Calculated properties

crystal	space group	system	method	remark	result	measured
Ag2HgSiS3Se	Cm, No. 8	-	PBEsol	-	volume 22 Å³/atom	-
SnW3Se5Te3	P3m1, No. 156	-	PBEsol	doubtful: it includes the strain energy of another functional's geometry	energy of formation 0.0 eV/atom	-
A15 Nb3Ge	Pm-3n	-1.5% biaxial strain in the (111) plane	r2SCAN	-	lattice constant a 5.125 Å; density 8.673 g/cm³; mean distance to the nearest neighbour 2.638 Å	unstrained Nb3Ge (cubic, Pm-3n): a = 5.168 Å (X-ray diffraction); unstrained Nb3Ge (β-W type, Pm-3n): density = 8.47 g/cm³ (X-ray density)
C3S8	P-1, No. 2	at 2 GPa	r2SCAN+D3(BJ)	without LO-TO splitting	top optical phonon 1447 cm-1	-